DFT results

When a (0001) film of Ta5Mo2 (about 13 Å thick ({111} on the underlying cubic axes)) is calculated with vdW-DF-C09, the vacuum work function is 3.35 eV.

We ran r2SCAN+rVV10 on the (0 1 0) surface of Co2Pt6Ni in Fmmm, No. 69 (22.5 Å thick) and found that its vacuum work function is 5.43 eV.

When the (11-20) surface of Zr4C2SbS in P-6m2, No. 187 (6.8 Å thick) is calculated with r²SCAN, the vacuum work function is 3.58 eV.

When the (1 1 0) surface of BaIr8P4 in I4/m, No. 87 (7.3 Å thick) is calculated with HSEsol, the vacuum work function is 5.38 eV.

When the (1 1 0) surface of MgZrIrIn in F-43m, No. 216 (6.9 Å thick) is calculated with HSE12s (remark: doubtful: the k-mesh, or the interpolation on it, may be too coarse), the vacuum work function is 3.85 eV.

When the (11-20) surface of Sc2SbTe in R-3m, No. 166 (4.1 Å thick) is calculated with r²SCAN, the vacuum work function is 3.60 eV.

We ran PBEsol on the (1 0 0) surface of PdAgF4 in C2/m, No. 12 (10.7 Å thick) and found that its vacuum work function is 6.37 eV.

We ran HSE06 on a (10-10) slab of Ta2NbP3 (t_film ≈ 10 Å, surface ∥ parent {11-20}_hex, W replacing the outermost Ta) and found that its vacuum work function is 4.37 eV.

We ran HSE06 on the (100) surface of ZrTiAg in P4/nmm (10.4 Å film) and found that its vacuum work function is 3.45 eV.

We ran PBEsol on the (1 0 1) surface of Mg4HfAg5 in P4/mmm, No. 123 (9.4 Å thick) and found that its vacuum work function is 3.80 eV.

When a (110) slab of NbRuRhAl (t ≈ 8 Å, outermost Al atoms replaced with Cu) is calculated with HSE06, the vacuum work function is 4.50 eV.

We ran HISS on a 2D sheet of Ti2PS2 in R-3m, No. 166 (thickness of 3 layers) (remark: doubtful) and found that its vacuum work function is 5.71 eV.

We ran HSE06 on the (11-20) surface of MgNi4P2 in R-3m (9.4 Å film) and found that its vacuum work function is 4.74 eV.

When the (010) surface of YIr2B2 in Fddd (6.9 Å film) is calculated with PBEsol, the vacuum work function is 4.73 eV.

We ran PBEsol on neutral S_{Br} in a sheet of ZrSHBr (simulation box of 48 atoms) (remark: doubtful) and found that its vacuum work function is 6.64 eV.

When the (1 1 0) surface of Sr4GaBi in C2/c, No. 15 (15.1 Å thick) is calculated with HSE12 (remark: doubtful: a label or description may not fit the structure that was computed), the vacuum work function is 2.44 eV.

When the (0 1 0) surface of Ba3Ga2Ge2 in Immm, No. 71 (12.4 Å thick) is calculated with HSEsol, the vacuum work function is 3.22 eV.

We ran r²SCAN on a (110) slab of TiNbVIr (thickness: approx. 13 Å) and found that its vacuum work function is 4.46 eV.

When the (11-20) surface of CaYSeS in R3m, No. 160 (5.9 Å thick) is calculated with HSE06, the vacuum work function is 2.29 eV.

When the (001) surface of PtCu4 in I4/m (3.7 Å film) is calculated with HSE06 (remark: doubtful), the vacuum work function is 4.79 eV.

When the (10-10) surface of MgAu4Zn2Al in R-3m (5.2 Å film) is calculated with r²SCAN, the vacuum work function is 4.54 eV.

When the (0001) surface of Pd2CuSn4 in R-3m (9.0 Å film) is calculated with SOGGA, the vacuum work function is 4.06 eV.

We ran HSE06 on the (11-20) surface of TiCoSi4 in R-3m (3.6 Å film) and found that its vacuum work function is 4.63 eV.

When the (1 1 0) surface of ScTiAg4 in P4/mmm, No. 123 (9.7 Å thick) is calculated with PBEsol, the vacuum work function is 4.27 eV.